According to LDA, Cu8 Nb1 Ta1 Ti2 (#12) (biaxial ε$_∥$ = +1%, (010) plane) has a near-Fermi-level density of states (DOS, window half-width ≈ 0.4 eV) of 0.453 states/eV per atom.
At the HSE06 level, Bi1 Lu1 O2 (#166) shows a near-Fermi-level density of states (DOS, window half-width ≈ 0.4 eV) of 0.145 states/eV per atom.
According to TM, Ga1 Hf3 Rh6 Zn2 (#71) (10 GPa) has a near-Fermi-level density of states (DOS, window half-width ≈ 0.4 eV) of 0.418 states/eV per atom.
According to LDA, Cu3SbTe2S2 (Cmm2) has a near-Fermi-level density of states (DOS, window half-width ≈ 0.4 eV) of 0.515 states/eV per atom.
According to LDA, Ru3 Ta1 (#221) has a near-Fermi-level density of states (DOS, window half-width ≈ 0.4 eV) of 1.080 states/eV per atom.
At the MS-B86bl level, Au8 Ni1 Pt1 (#83) (remark: doubtful: the average over energy may be far from the value at the Fermi level itself, and can even change the other way) shows a near-Fermi-level density of states (DOS, window half-width ≈ 0.4 eV) of 0.600 states/eV per atom.
At the r2SCAN+rVV10 level, Rh1 Ta5 (#123) shows a near-Fermi-level density of states (DOS, window half-width ≈ 0.4 eV) of 0.779 states/eV per atom.
At the vdW-DF2 level, C2 Si1 Zr3 (#194) shows a near-Fermi-level density of states (DOS, window half-width ≈ 0.4 eV) of 0.319 states/eV per atom.
According to SOGGA, Ir1 Rh2 Ti1 (#123) has a near-Fermi-level density of states (DOS, window half-width ≈ 0.4 eV) of 0.821 states/eV per atom.
According to PBEsol, Ba3 Cu2 O4 Se2 Sr1 (#107) has a near-Fermi-level density of states (DOS, window half-width ≈ 0.4 eV) of 0.376 states/eV per atom, a G$_H$ of 37.27 GPa, an E$_{Hill}$ of 94.61 GPa, a maximum phonon frequency at Γ (simulation cell) of 466.9 cm⁻¹, an alloy formation enthalpy from the P4/mmm parent compounds Ba$_2$CuO$_2$Se and Sr$_2$CuO$_2$Se of 4.386 meV atom⁻¹ and a VRH Poisson's ratio of 0.269.
At the r2SCAN level, F1 K1 N2 Rb1 (#12) shows a near-Fermi-level density of states (DOS, window half-width ≈ 0.4 eV) of 0.396 states/eV per atom, a maximum phonon frequency at Γ (simulation cell) of 1940 cm⁻¹ and an alloy formation enthalpy from the C2/m parent compounds K$_2$N$_2$F and Rb$_2$N$_2$F of 5.851 meV atom⁻¹.
According to HSE06, Co1 Cu2 Pt6 W3 (#65) has a near-Fermi-level density of states (DOS, window half-width ≈ 0.4 eV) of 0.362 states/eV per atom, a spin polarization near the Fermi level of -8.18 %, a largest on-site spin moment of 2.178 Bohr magnetons and an alloy formation enthalpy from the P4/mmm parent compounds WPt$_2$Cu and WPt$_2$Co of 11.96 meV atom⁻¹.
According to PBEsol+SOC, Fe3GaSi2 (P6/mmm) has a near-Fermi-level density of states (DOS, window half-width ≈ 0.4 eV) of 0.522 states/eV per atom, a largest on-site spin moment of 1.548 Bohr magnetons and a magnitude of the largest atomic orbital magnetic moment of 0.051 Bohr magnetons.
At the r2SCAN+D3(BJ) level, Nb2TiSnS8 (P-1) (+3% uniaxial strain along [001]) shows a near-Fermi-level density of states (DOS, window half-width ≈ 0.4 eV) of 0.414 states/eV per atom, a strain energy per atom of 6.888 meV atom⁻¹ and a uniaxial stress (tension positive) of 3.514 GPa.
According to HISS, Ga1 In1 Sb6 Y4 (#8) has a near-Fermi-level density of states (DOS, window half-width ≈ 0.4 eV) of 0.119 states/eV per atom.
At the PBEsol level, NiPdSi4 (P4/mmm) shows a near-Fermi-level density of states (DOS, window half-width ≈ 0.4 eV) of 0.307 states/eV per atom, a G$_H$ of 33.02 GPa, an E$_{Hill}$ of 92.12 GPa, a maximum phonon frequency at Γ (simulation cell) of 397.6 cm⁻¹, a VRH Poisson's ratio of 0.395 and a v$_L$ (polycrystal) of 5.986 km s⁻¹.